DFT results

Crystal, Space group, System, Method, Remark, Bond length d of the most stretched Ru–Ru pair at a tensile strain of 0% [angstrom], Bond length d of the most stretched Ru–Ru pair at a tensile strain of 1% [angstrom], Bond length d of the most stretched Ru–Ru pair at a tensile strain of 2.5% [angstrom], Bond length d of the most stretched Ru–Ru pair at a tensile strain of 5% [angstrom], Bond length d of the most stretched Ru–Ru pair at a tensile strain of 7.5% [angstrom], Bond length d of the most stretched Ru–Ru pair at a tensile strain of 8.8% [angstrom]
ruthenium, #194, "periodically ordered alloy containing 1 Pb_Ru per 16 Ru lattice sites, neutral Ru15Pb cell of symmetry P-6m2, in tension along [0001], other stresses relaxed", r2SCAN, "run without spin, though a magnetic state lies lower at the highest stress", 2.653, 2.668, 2.690, 2.730, 2.783, 2.837